Within DFT-PBEsol, PdTl₂F₅ (space group P4/mmm) is found to have a DOS within ~0.4 eV of EF of 0.111 states/eV per atom.
Ni8Si7Ge (space group R3) was studied in OFR2, where its DOS within ~0.4 eV of EF equals 0.363 states/eV per atom.
Within rVV10, a substitutional bismuth impurity at the tin site (Bi_Sn) (site 1 of 4) in ordered SnS₀.₇₅Se₀.₂₅Te (space group P3m1) (1 out of 12) is found to have a DOS within ~0.4 eV of EF of 0.498 states/eV per atom.
TaIr₂Cu (space group P4/mmm) was studied in AM05, where its DOS within ~0.4 eV of EF equals 0.290 states/eV per atom.
Within hybrid DFT (HSE06), a substitutional germanium impurity at the carbon site (Ge_C) (site 3 of 3) in Ta₆C₃N (space group R3) (1 out of 12) is found to have a DOS within ~0.4 eV of EF of 0.311 states/eV per atom.
A substitutional zirconium impurity at the uranium site (Zr_U) in USi₃ (space group Pm3̄m) (1 out of 8) was studied in TM, where its DOS within ~0.4 eV of EF equals 0.729 states/eV per atom.
Within r2SCAN-L, YNi₃Si₂ (space group P6/mmm) is found to have a DOS within ~0.4 eV of EF of 0.656 states/eV per atom.
Within DFT (r2SCAN), a substitutional lead impurity at the aluminum site (Pb_Al) (next to 9 Al and 3 Cr) in CrAl₅ (space group C2/c) (1 out of 30) (remark: doubtful) is found to have a DOS within ~0.4 eV of EF of 0.430 states/eV per atom and a largest on-site spin moment of 2.619 μB.
Within BLYP, a neutral sulfur vacancy defect (Vac_S) in NiPS (space group Pca2₁) (24-atom supercell) is found to have a DOS within ~0.4 eV of EF of 0.536 states/eV per atom.
Lu substituting for Y in MgY2Cu2 (space group P4/mbm) (25% Lu) was studied in r2SCAN+D3(BJ), where its DOS within ~0.4 eV of EF equals 0.793 states/eV per atom.
Cr₂GaC MAX phase was studied in DFT (LDA), where its DOS within ~0.4 eV of EF equals 0.907 states/eV per atom.
Within HISS, a substitutional indium impurity at the germanium site (In_Ge) (4-fold site) in Sc₂Ni₄GaGe₃ (space group P4̄m2) (1 out of 12) is found to have a DOS within ~0.4 eV of EF of 0.442 states/eV per atom.
Within DFT-PBEsol, Ta₆CrRu (space group I4/mmm) is found to have a DOS within ~0.4 eV of EF of 0.733 states/eV per atom.
Within MS0, Cr₂₃C₆ (space group Fm3̄m) is found to have a DOS within ~0.4 eV of EF of 0.724 states/eV per atom.
La₂Ag₄AlCdIn₂ (space group P4mm) was studied in optB86b-vdW, where its DOS within ~0.4 eV of EF equals 0.693 states/eV per atom.
Within vdW-DF-cx, a neutral manganese interstitial (Mnᵢ) in MnAu₅Cu (space group P4/mmm) (28-atom supercell) is found to have a DOS within ~0.4 eV of EF of 0.366 states/eV per atom, a degree of spin polarisation around EF of -28.93 %, a net magnetic moment of the simulation cell (spin only) of 21.8 μB and a largest on-site spin moment of 4.173 μB.